cubic CsAlSe2 [Fd-3m] / WC (remark: doubtful) / direction-averaged hole mass m_h (harmonic mean): 0.790 m0